With r2SCAN meta-GGA, we obtain for TaIrCo$_{2}$ in P4/mmm a volume of 13 Å³/atom.

With PBE+D3(BJ), we obtain for rutile SnO$_{2}$ ((001)-plane biaxial strain: +2%) a lowest optical phonon at the zone centre (negative if imaginary) of 93.41 cm⁻¹.

Calculations on BaPbO$_{3}$ in Imma (+0.5% [100] uniaxial strain) with PET-OMAD-S (machine-learned potential) yield an energy relative to the unstrained cell of 0.162 meV/atom and a uniaxial stress, positive in tension of 0.664 GPa.

With DFT (PBEsol), we obtain for Pt$_{3}$PdGeSi$_{3}$ in Pm (-3.6% [010] uniaxial strain) a lattice constant a of 5.691 Å, a lattice constant b of 3.463 Å, a lattice constant c of 6.103 Å, a density of 11.72 g/cm³, a mean distance to the nearest neighbour of 2.449 Å and a shortest distance from Pt to its first shell of neighbours of 2.426 Å.